Computed values

r2SCAN meta-GGA gives P substituted for Mo at the coincidence heterointerface between (110)-oriented tetragonal MoSi2 and (0001)-oriented β-Si3N4 (0.53 nm² of interface per solute atom, surface cell ratio 3:1, relative rotation 29.9°, residual Si3N4 strain 3.1% / 2.8%) (remark: not checked against measurements; an idealized interface, with no sites tried inside the Si3N4; the fracture surfaces are metastable; holds only for this coverage, as the guest rebuilds the face; includes a transfer of charge that parted faces wouldn't have) an impurity segregation energy to the cleaved Si3N4 face from substitutional solution in bulk MoSi2 (negative favours segregation) of -4.51 eV.